We ran r2SCAN meta-GGA on La4Si2O7S3 (space group I41/amd) and found that its rms displacement at 298 K (La, c) is 0.074 Å, its rms displacement at 298 K (La, perpendicular to c) is 0.080 Å, its rms displacement at 298 K (Si, c) is 0.073 Å, its rms displacement at 298 K (Si, perpendicular to c) is 0.065 Å, its rms displacement at 298 K (O, c) is 0.087 Å and its rms displacement at 298 K (O, perpendicular to c) is 0.093 Å. When Ni3Ge4 (space group C2/m) is calculated with r2SCAN meta-GGA, the superconducting gap is 0.053 meV, the London penetration depth is 51 nm, the coherence length is 1500 nm, the Sommerfeld coefficient with phonon enhancement is 10 mJ/(K² mol of formula units), the states of both spins at Fermi level is 0.43 per eV per atom and the plasma energy is 4.6 eV. We ran HSE06 + spin-orbit coupling on Y2ScIn3Te6 (space group C2/m) and found that its undoped conductivity over relaxation time (best conducting, 300 K) is 1.5 ×10¹⁸ per Ω m s, its undoped conductivity over relaxation time (best conducting, 600 K) is 3.9 ×10¹⁸ per Ω m s, its undoped conductivity over relaxation time (best conducting, 900 K) is 6.8 ×10¹⁸ per Ω m s, its undoped conductivity over relaxation time (second, 300 K) is 1.5 ×10¹⁸ per Ω m s, its undoped conductivity over relaxation time (second, 600 K) is 3.7 ×10¹⁸ per Ω m s and its undoped conductivity over relaxation time (second, 900 K) is 6.4 ×10¹⁸ per Ω m s. When Sr₂MnHfO₆ (space group I4/m, #87) is calculated with r2SCAN+U, the energy above hull is 0.0 meV/atom, the density is 6.83 g/cm³ and the formation energy with spin-orbit coupling is -3.147 eV/atom. When trimagnesium dinitride (space group R3̄c, #167) (at 600 K) is calculated with r2SCAN meta-GGA, the lattice thermal conductivity is 7.8 W/(m K), the isotopically pure lattice thermal conductivity is 7.9 W/(m K), the lattice thermal conductivity in 100 nm grains is 6.2 W/(m K), the lattice thermal diffusivity is 2.4 mm²/s, the isochoric heat capacity is 3.20 MJ/(m³ K) and the heat capacity weighted anharmonic linewidth percent of frequency is 2.4. When NiCu3 (space group Pmmm) is calculated with r2SCAN meta-GGA, the plasma energy (a) is 6.1 eV, the plasma energy (b) is 6.2 eV and the plasma energy (c) is 5.9 eV. We ran r2SCAN + spin-orbit coupling on electrons as charge carriers in Ba₃YIrO₆ (space group R3̄c, #167) and found that its Seebeck coefficient at 900 K (doping 1e+18 per cm³) is -761 μV/K, its Seebeck coefficient at 900 K (doping 1e+19 per cm³) is -563 μV/K, its Seebeck coefficient at 900 K (doping 1e+20 per cm³) is -365 μV/K and its Seebeck coefficient at 900 K (doping 1e+21 per cm³) is -173 μV/K. We ran r2SCAN + spin-orbit coupling on electrons in BaAu2 (space group P6/mmm) (remark: The undoped crystal's own electrons and holes change the coefficient by 10 μV/K or more up to 10²¹ per cm³ at 300 K, up to 10²¹ at 600 K and up to 10²¹ at 900 K, and the second set's often at heavier doping and lower temperature too. Those values hang on the overlap, and on giving electrons and holes the same relaxation time. r2SCAN can close a real gap. HSE06 gives these bands no gap) and found that its highest power factor over relaxation time (300 K) is 1.7 ×10¹⁰ W/(m K² s), its highest power factor over relaxation time (600 K) is 5.5 ×10¹⁰ W/(m K² s) and its highest power factor over relaxation time (900 K) is 10 ×10¹⁰ W/(m K² s). We ran r2SCAN+U on orthorhombic YTiO₃ and found that its mean linear thermal expansion (1000 K) is 11.4 ppm/K. We ran r2SCAN meta-GGA on LiCaP₃O₉ (space group P1̄, #2) (remark: without LO-TO splitting) and found that its highest zone-center phonon is 1290 cm-1. We ran r2SCAN meta-GGA on ZnAlON (space group Pca21) (at 300 K) and found that its lattice thermal conductivity is 20 W/(m K), its isotopically pure lattice thermal conductivity is 21 W/(m K), its lattice thermal conductivity in 100 nm grains is 11 W/(m K), its lattice thermal diffusivity is 8.1 mm²/s, its isochoric heat capacity is 2.42 MJ/(m³ K) and its heat capacity weighted anharmonic linewidth percent of frequency is 0.71. We ran r2SCAN + spin-orbit coupling on electrons as charge carriers in Sr₃Cu₂Sc₂O₅S₂ (space group I4/mmm, #139) and found that its highest power factor over relaxation time (with a coefficient of at least 100 microvolt per K, 600 K) is 6.3 ×10¹⁰ W/(m K² s) and its highest power factor over relaxation time (with a coefficient of at least 100 microvolt per K, 900 K) is 12 ×10¹⁰ W/(m K² s). When Mg₂HfO₄ (space group Fd3̄m, #227) is calculated with r2SCAN meta-GGA (remark: without LO-TO splitting), the highest zone-center phonon is 785 cm-1. We ran r2SCAN meta-GGA on Al2SbO6 (space group P42/mnm) and found that its rms displacement along one axis at 0 K (Al) is 0.045 Å, its rms displacement along one axis at 0 K (Sb) is 0.029 Å and its rms displacement along one axis at 0 K (O) is 0.051 Å. When Ba2FeNbO6 (space group Fm-3m) (at 300 K) is calculated with r2SCAN+U, the frequency below which heat is carried in 100 nm grains (50%) is 148 cm-1 and the frequency below which heat is carried in 100 nm grains (90%) is 307 cm-1. When p-type carriers in Ca₃AsCl₃ (space group Pm3̄m, #221) is calculated with HSE06 + spin-orbit coupling, the highest power factor over relaxation time (with a coefficient of at least 100 microvolt per K, 600 K) is 17 ×10¹⁰ W/(m K² s). We ran r2SCAN meta-GGA on double perovskite barium indium tantalate and found that its rms displacement along one axis at 298 K (Ba) is 0.080 Å, its rms displacement along one axis at 298 K (In) is 0.055 Å, its rms displacement along one axis at 298 K (Ta) is 0.053 Å and its rms displacement along one axis at 298 K (O) is 0.093 Å. We ran HSE06 hybrid DFT on the Ba 3d5/2 core level of BaTeF₆ (space group Fdd2, #43) and found that its binding energy from the valence band top is 772.43 eV. We ran r2SCAN meta-GGA on Ba₃HfF₁₀ (space group Cmcm, #63) and found that its mean phonon frequency (Ba) is 103 cm-1, its mean phonon frequency (Hf) is 171 cm-1 and its mean phonon frequency (F) is 271 cm-1. When LaAg₂O₄ (space group C2/c, #15) is calculated with r2SCAN meta-GGA, the rms displacement at 298 K (O, a) is 0.093 Å, the rms displacement at 298 K (O, b) is 0.079 Å and the rms displacement at 298 K (O, c) is 0.091 Å. We ran HSE06 + spin-orbit coupling on electrons as charge carriers in double perovskite Cs₂KScCl₆ and found that its Seebeck coefficient at 300 K (doping 1e+18 per cm³) is -744 μV/K, its Seebeck coefficient at 300 K (doping 1e+19 per cm³) is -546 μV/K, its Seebeck coefficient at 300 K (doping 1e+20 per cm³) is -347 μV/K and its Seebeck coefficient at 300 K (doping 1e+21 per cm³) is -148 μV/K. When potassium hexafluoroplatinate (space group P3̄m1, #164) is calculated with r2SCAN meta-GGA, the rms displacement at 298 K (K, c) is 0.142 Å, the rms displacement at 298 K (K, perpendicular to c) is 0.135 Å, the rms displacement at 298 K (Pt, c) is 0.112 Å, the rms displacement at 298 K (Pt, perpendicular to c) is 0.095 Å, the rms displacement at 298 K (F, c) is 0.148 Å and the rms displacement at 298 K (F, perpendicular to c) is 0.142 Å. When γ-silver monoiodide is calculated with r2SCAN and r2SCAN+rVV10, the electronic permittivity is 4.71, the ionic permittivity is 1.64, the refractive index is 2.17, the birefringence is 0.000, the reflectance below the gap is 0.136 and the electronic polarisability is 9.14 Å³ per formula unit. Experimentally, it has an electronic permittivity of 4.9 (zincblende) and a refractive index of 2.22 (sphalerite, at 589 nm). Experimentally, AgI (iodyrite, P63mc) has a size of the birefringence of 0.01 (single crystal, at 589 nm). We ran r2SCAN meta-GGA on Er₂SiO₄S (space group Cmce, #64) (at 600 K) and found that its cubic forces at classical thermal displacements percent of harmonic is 19, its four phonon percent of heat carrying phonons scattering is 11 and its tunnelling percent of conductivity is 27. When p-type carriers in MgSO₄·5H₂O (space group P1̄, #2) is calculated with HSE06 + spin-orbit coupling (remark: The holes are so heavy that they may hop rather than move in bands, which the calculation assumes), the Seebeck coefficient at 600 K (doping 1e+18 per cm³) is 845 μV/K, the Seebeck coefficient at 600 K (doping 1e+19 per cm³) is 647 μV/K, the Seebeck coefficient at 600 K (doping 1e+20 per cm³) is 448 μV/K and the Seebeck coefficient at 600 K (doping 1e+21 per cm³) is 250 μV/K. When electrons as charge carriers in BaCuP (space group P6₃/mmc, #194) is calculated with HSE06 + spin-orbit coupling, the highest power factor over relaxation time (300 K) is 6.7 ×10¹⁰ W/(m K² s), the highest power factor over relaxation time (600 K) is 18 ×10¹⁰ W/(m K² s) and the highest power factor over relaxation time (900 K) is 33 ×10¹⁰ W/(m K² s). When Zn2SeS (space group R3m) is calculated with r2SCAN meta-GGA (remark: without LO-TO splitting), the highest zone-center phonon is 301 cm-1. We ran r2SCAN+rVV10 on Cs₃CdCl₅ (space group I4/mcm, #140) and found that its rms displacement along one axis at 0 K (Cs) is 0.052 Å, its rms displacement along one axis at 0 K (Cd) is 0.049 Å and its rms displacement along one axis at 0 K (Cl) is 0.073 Å. We ran r2SCAN+U on Zn2MnTa2O8 (space group C2/c) (at 600 K) and found that its median free path (heat carriers) is 17 nm, its median speed (heat carriers) is 2.4 km/s and its median lifetime (heat carriers) is 6.6 ps. When Y₂InSbO₇ (space group Imma, #74) (at 300 K) is calculated with r2SCAN meta-GGA, the lattice thermal conductivity within one 100 nm grain (a) is 1.9 W/(m K), the lattice thermal conductivity within one 100 nm grain (b) is 2.4 W/(m K) and the lattice thermal conductivity within one 100 nm grain (c) is 1.9 W/(m K). We ran r2SCAN + spin-orbit coupling on Cd5TeSe4 (space group P3m1) (remark: The undoped crystal's own electrons and holes change the coefficient by 10 μV/K or more up to 10¹⁹ per cm³ at 600 K and up to 10¹⁹ at 900 K, and the second set's often at heavier doping and lower temperature too. Those values, of which some even have their sign reversed, hang on the gap, and on giving electrons and holes the same relaxation time. r2SCAN usually makes a gap too narrow. HSE06 gives these bands a gap of 0.58 eV) and found that its undoped carriers of each sign (300 K) is 2.9e+16 per cm³, its undoped carriers of each sign (600 K) is 6.9e+17 per cm³ and its undoped carriers of each sign (900 K) is 2.7e+18 per cm³. When YbCu₂Si₂ (space group I4/mmm, #139) is calculated with r2SCAN meta-GGA, the states at Fermi level with spin-orbit coupling is 0.89 per eV per atom.